Within r²SCAN + T-matrix and Boltzmann transport, Se substituting for C in 3C-SiC in F-43m, no. 216 (charge +2, no free-carrier scattering, 1e20 defects/cm³, 300 K, relaxation-time approximation) (remark: this method missed its lab check on dopants that give free carriers; the defect's scattering is probably a little low; may not be converged in the phonon mesh) is found to have a phonon frequency at 50% thermal conductivity accumulation of 2.0 THz and a phonon mean free path at 50% cumulative thermal conductivity of 2600 nm.